Calculated properties

With PBEsol ΔSCF on r2SCAN+rVV10 geometries, we obtain for an S atom (in OS; bonded to O, and to Ta of the surface) of reacted SOCl2 (split into OS (on Ta) and 2 × Cl (on Ta)) on clean c-TaN(100) with a distorted structure (at a coverage of 0.65/nm²) (remark: its lab check passed, but had no case like this; the thin slab distorts; the surface is metastable, as it has a lower form; the slab is probably too thin, so it may be 0.4 eV off; other products may be lower) a core-level S 2p3/2 binding energy (from the Fermi level, calibrated to one measured line) of 162.21 eV.

Calculations on an S atom (in C2H5S; bonded to C, and to 3 Y of the surface) of reacted EtSH (split into C2H5S (on Y) and H (on O)) on pristine bixbyite-type Y₂O₃(111) (at a coverage of 0.52/nm²) with PBEsol ΔSCF on r2SCAN+rVV10 geometries (remark: its lab check passed, but had no case like this; other products may be lower) yield a core-level S 2p3/2 binding energy (from the vacuum level of the adsorbate-free surface, calibrated to one measured line) of 166.42 eV.

Calculations on an S atom (bonded to 4 W of the surface) of reacted SF4 (split into S (on W) and 4 × F (on W)) on clean (110) surface of tungsten (at a coverage of 0.88/nm²) with r2SCAN ΔSCF on r2SCAN+rVV10 geometries (remark: its lab check passed, but had no case like this; other products may be lower) yield a core-level S 2p3/2 binding energy (from the Fermi level, calibrated to one measured line) of 161.90 eV.

Calculations on a surface S atom (bonded to 2 H and Zn; donating an H bond to Cl, donating an H bond to S; level with the adsorbate-free surface's top heavy atom) beside reacted HCl (split into Cl (on Zn) and H (on S)) on zinc-blende ZnS(110) with mixed molecular and dissociated H₂S, one per top Zn, one third as SH and H (at a coverage of 0.82/nm²) with HSE06 ΔSCF on r2SCAN+rVV10 geometries (remark: its lab check passed, but had no case like this; the surface is metastable, as it has a lower form; other products may be lower) yield a core-level S 2p3/2 binding energy (from the vacuum level of the adsorbate-free surface, calibrated to one measured line) of 168.72 eV and a core-level S 2p3/2 binding-energy shift (relative to the substrate's own line) of 2.36 eV.